DFT results

Compound	Symmetry	Functional	Computed band gap Eg [eV]
trigonal Y₂ZrN₃	P3̄m1	r2SCAN+SOC	0.00